Computed values

formula, symmetry, case, functional, remark, result
Ga8Ru3Ba2, C2/m, -, SCAN, -, D_calc 6.67 g cm⁻³; density of states at the Fermi level 0.21 per eV per atom
Cu2GdO4, C2/c, -, r2SCAN+U, -, formation energy from the elements -1.89 eV per atom
Cu4Si, P213, "(110) surface, slab: large", "BEEF-vdW, on RPBE's structures", -, BEEF-vdW chlorine adsorption energy E_ads -1.10 eV; OH adsorption energy (BEEF-vdW) -0.50 eV; BEEF-vdW adsorption energy of Cl relative to that of OH -0.60 eV
Cs2PdS, P63/mmc, -, DFT (r2SCAN), -, theoretical Eg (direct) 0.69 eV
ScCoO3, Ibca, -, DFT (r2SCAN), -, compression modulus 179 GPa
BAs, P-6m2, -, hybrid DFT (HSE06), -, formation energy from the elements -0.01 eV per atom
GaTaF6, R-3, -, DFT (r2SCAN), -, formation energy from the elements -3.05 eV per atom
AlBaAsO, Cmcm, elements: metals, DFT (r2SCAN), -, energy cost of the most favourable interchange of two atoms of different species 3.45 eV
Y2SeS2, Pnma, -, "the study of doping limits (r2SCAN, against HSE06's band edges)", -, p-type doping limit above the VBM -0.09 eV; n-type doping limit (E_CBM − EF) -1.26 eV
Co4GeC13O13, P-1, B replacing C (B_C), "r2SCAN+rVV10, against HSE06's band edges", -, "deepest defect energy level (above the VBM or below the CBM, whichever is closer) 1.25 eV; donor transition level below the conduction band minimum 2.87 eV; defect acceptor level above the valence band edge 1.25 eV; classical barrier for nonradiative carrier capture 1.58 eV; acceptor PL peak energy 1.55 eV"
AlHf4C3, P6_3/mmc, dilute Cu impurity, DFT (r2SCAN), -, solution energy of Cu relative to its pure element 1.14 eV; E_sol(Cu) at the solubility limit 1.56 eV; Cu solute misfit volume ΔV -1.5 Å^3; ΔH_sol(saturation) − ΔH_sol(elemental reference) 0.42 eV
CdIn2As2Te, P3m1, (01-14) surface, r2SCAN+rVV10, -, surface energy 0.56 J/m2
Ir5OsRuW5, P2/m, -, DFT (r2SCAN), -, atomic volume 14.7 Å³ per atom
W3TeSe5, Cmc2_1, -, r2SCAN+rVV10, -, compression modulus 48 GPa
holmium orthoarsenate, I4_1/a, -, r2SCAN+rVV10, 4f moments left out, magnetic moment 0.00 μ_B/atom
CdTmCsTe3, Cmcm, -, r2SCAN+rVV10, -, compression modulus 23 GPa